Calculated properties

According to LDA, PdPt3Cu4 (Im-3m, No. 229) (remark: doubtful: the average over energy may be far from the value at the Fermi level itself, and can even change the other way) has an average DOS within approximately ±0.4 eV of the Fermi level of 1.186 states/eV per atom.

At the r²SCAN level, Zr substituting for Au in B11 TiAu (P4/nmm) (25% Zr) shows an average DOS within approximately ±0.4 eV of the Fermi level of 1.060 states/eV per atom.

According to LDA (VWN), a nickel substitutional on rhodium (NiRh) in Nb2IrRh (P4/mmm, No. 123) (with 25% nickel) has an average DOS within approximately ±0.4 eV of the Fermi level of 0.828 states/eV per atom.

According to r2SCAN+SOC, a zinc substitutional on indium (ZnIn) in Y3Ru2In (P4/mmm, No. 123) (1/4 substitution) has an average DOS within approximately ±0.4 eV of the Fermi level of 0.525 states/eV per atom.

At the r²SCAN level, a zirconium substitutional on calcium (ZrCa) in ordered Ba0.5Ca0.5Au (P4/mmm, No. 123) (1/8 substitution) shows an average DOS within approximately ±0.4 eV of the Fermi level of 0.679 states/eV per atom.

According to HSE, a neutral scandium antisite on the silver site (ScAg) in ScZrIrAg (F-43m, No. 216) (32 atoms/cell) has an average DOS within approximately ±0.4 eV of the Fermi level of 0.615 states/eV per atom.

At the HSE level, a zinc substitutional on platinum (ZnPt) in NbPtSi (Pnma, No. 62) (1/8 substitution) shows an average DOS within approximately ±0.4 eV of the Fermi level of 0.360 states/eV per atom.

At the r2SCAN+SOC level, a zirconium substitutional on tungsten (ZrW) in orthorhombic tungsten monoboride (1/14 substitution) shows an average DOS within approximately ±0.4 eV of the Fermi level of 0.348 states/eV per atom.

According to BLYP, Sc3Sn (Pm-3m) has an average DOS within approximately ±0.4 eV of the Fermi level of 1.633 states/eV per atom.

According to GGA-PBEsol, a titanium substitutional on chromium (TiCr) in Nb3Cr (Fm-3m, No. 225) (1/8 substitution) has an average DOS within approximately ±0.4 eV of the Fermi level of 1.303 states/eV per atom.

At the HSE03 level, HfCu8In3 (P1, No. 1) shows an average DOS within approximately ±0.4 eV of the Fermi level of 0.221 states/eV per atom.

At the r²SCAN level, a tin substitutional on palladium (SnPd) (site 2 of 2) in D022 TaPd3 (I4/mmm, No. 139) (1/27 substitution) shows an average DOS within approximately ±0.4 eV of the Fermi level of 0.450 states/eV per atom.